According to r²SCAN, amorphous Fe55B20Co20Ta5 (remark: a learned potential made the glass) has a mass density of 8.364 g/cc, an average CN of 12.3, an average bond length d_avg of 2.484 Å and a formation energy relative to the pure elements of -0.00239 eV/atom.

At the r²SCAN level, Zn0.55Ga0.25W0.2O1.525 glass (remark: a learned potential made the glass) shows a dielectric constant κ (static) of 12.0.

According to r2SCAN with HSE06's shift, AlSiOxNy glass (Al:Si = 54:46, O:N = 51:49) (remark: a learned potential made the glass) has a computed Tauc optical gap of 4.85 eV and a refractive index (633 nm) of 1.822.

At the r2SCAN+rVV10 level, Ge0.05Te0.61Se0.34 glass (remark: a learned potential made the glass) shows a mass density of 5.298 g/cc, a Young's modulus (Y) of 16.8 GPa, an average CN of 2.25, an average bond length d_avg of 2.654 Å and a formation energy relative to the pure elements of 0.0645 eV/atom.